Simulation summary

BaSnS3 (010) (Pnma), 7.9 Å thick film by HSEsol -> EA 3.68 eV
YPdAs (11-20) (P63mc), 4.3 Å thick film by GGA-PBEsol -> EA 3.73 eV
CuC4N2H4Cl2, Hg incorporated on the Cu sublattice (HgCu) in a sheet, sublattice concentration 1/4 by HSE -> EA 3.92 eV
SbSeCl (R-3m), 2D sheet, layer number N = 1 by r2SCAN+D3(BJ) (remark: doubtful) -> EA 5.24 eV
2H-WTe2 (P63/mmc), sheet, 4 layers by PBE0@PBE -> EA 3.19 eV
BaVS3 (C2221), (110) surface, 22.9 Å film by r²SCAN -> EA 3.39 eV
HfZrS2Se2 (P21/m), sheet, 1 layer by LDA -> EA 5.46 eV
HfTe5 (hafnium pentatelluride) (Cm), 2D sheet, 3-layer by rVV10 (remark: doubtful) -> EA 4.69 eV
CsLiSnCl6 (11-20) (P312), 13.0 Å thick film by GGA-PBEsol -> EA 4.91 eV
CaMnCl4, Ga incorporated on the Mn sublattice (GaMn) in a sheet, sublattice concentration 1/6 by GGA-PBEsol -> EA 5.10 eV
SnGeBi4Te8, 2D sheet by TASK -> EA 3.83 eV
CsAgTeS3 (001) (P21/c), 4.1 Å thick film by HSE -> EA 3.51 eV
ordered PtSe1.5Te0.5 (C2/m), 2D sheet, layer number N = 1 by r2SCAN+rVV10 -> EA 4.36 eV
ordered Mg0.25Zn0.75O, (100)-oriented slab, t ≈ 11 Å, outermost Zn atoms replaced with Cd by HSE -> EA 2.35 eV
SiBiTe3, neutral Si antisite on the Bi site (SiBi) in a sheet, supercell size: 30 atoms by HISS -> EA 5.06 eV
ordered CdS0.5Se0.5 (110) (I41/amd), 7.8 Å thick film by LDA -> EA 5.23 eV
In6HgTe4 (110) (P-1), 4.0 Å thick film by r²SCAN -> EA 4.10 eV
CsScCdBr6 (P312), (11-20) surface, 3.5 Å film by r²SCAN -> EA 3.07 eV
Pb3CdSSe3 (Imm2), sheet, 2 layers by optB88-vdW (remark: doubtful) -> EA 3.79 eV
Ba2ZnNAs (010) (P21/m), 8.3 Å thick film by BEEF-vdW -> EA 2.54 eV
Rb2PbO3 (Pnma), (110) surface, 7.9 Å film by PBEsol+D3 -> EA 2.20 eV
Pb4CdS5 (100) (I4/m), 9.2 Å thick film by LDA -> EA 3.82 eV
LuScO3 (P63/mmc), (11-20) surface, 5.3 Å film by HSE -> EA 1.58 eV
ScPo (scandium polonide) (P63/mmc), (11-20) slab, 8.0 Å thick film by sX-LDA (remark: doubtful: this k-mesh is coarse for a metal) -> EA 3.69 eV
GaAl4P4As (010) (Cm), 5.8 Å thick film by r²SCAN -> EA 5.02 eV
BaCdBiF, (100)-oriented slab, thickness ≈ 9 Å, indices referred to the ordered cell, P substituted for the outermost Bi by GGA-PBEsol -> EA 2.06 eV
MgAg2SiSSe3 (010) (Cm), 4.1 Å thick film by r²SCAN -> EA 3.30 eV
Li2PtH6 (Fm-3m), (111) surface, 11.4 Å film by HSE -> EA 2.60 eV
TaMoSe4 (Cm), sheet, 1 layer by rev-vdW-DF2 -> EA 5.20 eV
AgBGeO4 (100) (I-4), 12.1 Å thick film by r²SCAN -> EA 3.48 eV
AgCuF6 (10-10) (R-3), 4.5 Å thick film by HSE -> EA 8.02 eV
LaSeO3F (100) (P-1), 9.2 Å thick film by HSEsol -> EA 2.09 eV